Calculated properties

tetragonal KSrSb (potassium strontium antimonide) in P4/nmm by LDA => lowest optical-branch frequency at the BZ center (negative for an imaginary mode) 28.38 cm^-1, E_onset (α = 10 μm⁻¹) 1.738 eV, reflectance R at λ = 589 nm 33.74 %, n at 589 nm 3.545, Im(ñ) at 589 nm 0.862, n at 193 nm 0.859
orthorhombic WV₂C (tungsten vanadium carbide) in Cmcm by PET-OMat-S (machine-learned potential) => lowest optical-branch frequency at the BZ center (negative for an imaginary mode) 110.1 cm^-1
hexagonal tantalum diboride, under uniaxial strain of +3.6% in the [11-20] direction by optB88-vdW => lowest optical-branch frequency at the BZ center (negative for an imaginary mode) 330.3 cm^-1
tetragonal Ni₇CuN₂ (nickel copper nitride) in P4/mmm by SevenNet-l3i5 (machine-learned potential) => lowest optical-branch frequency at the BZ center (negative for an imaginary mode) -62.64 cm^-1
orthorhombic BaSrPb₂Zn₂N₄ in Amm2 by GGA-PBEsol => lowest optical-branch frequency at the BZ center (negative for an imaginary mode) -177.3 cm^-1
monoclinic RbLiAg₂Se₂ (rubidium lithium silver selenide) in C2/m by PET-OMat-S (machine-learned potential) => lowest optical-branch frequency at the BZ center (negative for an imaginary mode) 37.10 cm^-1
orthorhombic Zr₃CuAs (zirconium copper arsenide) in Cmcm by GGA-PBEsol => lowest optical-branch frequency at the BZ center (negative for an imaginary mode) 49.03 cm^-1
tetragonal HfMgTi₂As₂ (hafnium magnesium titanium arsenide) in I4mm by GGA-PBEsol => lowest optical-branch frequency at the BZ center (negative for an imaginary mode) 90.98 cm^-1
orthorhombic HgZn₃S₂Se₂ in Pmm2 by HSE12s => lowest optical-branch frequency at the BZ center (negative for an imaginary mode) 33.53 cm^-1
cubic intermetallic Nb₃W₅ in Im-3m by GGA-PBEsol => lowest optical-branch frequency at the BZ center (negative for an imaginary mode) 143.7 cm^-1
monoclinic intermetallic Co₄Cu₃Al in Cm by EAM (force field) => lowest optical-branch frequency at the BZ center (negative for an imaginary mode) 88.11 cm^-1
hexagonal intermetallic W₃Co₂Al₃ in P-62m by HSE06 => lowest optical-branch frequency at the BZ center (negative for an imaginary mode) 77.01 cm^-1